First-principles data

(10-11) ruthenium grain boundary with the atom at the spacious site removed by DFT-r2SCAN -> segregation energy per defect 0.0428 eV, excess volume 0.934 Å, specific resistance 0.5697 fΩ m²
(20-21) GB in Ru with S occupying interstitial site 1 and O substituting for Ru at the expanded site by r2SCAN (VASP, on a learned potential's structure, coarse mesh) -> segregation energy per defect -1.58 eV, boundary energy -1.12 J/m²
Σ9(221) grain boundary in Rh with Cl at interstitial site 1 and S at interstitial site 2 by PET-MAD (a learned potential) -> segregation energy per defect -1.77 eV, excess volume 1.64 Å
Σ19(116) W grain boundary with B at interstitial sites 1 and 2 by PET-MAD (a learned potential) -> segregation energy per defect -3.11 eV, boundary energy -0.788 J/m², excess volume 0.466 Å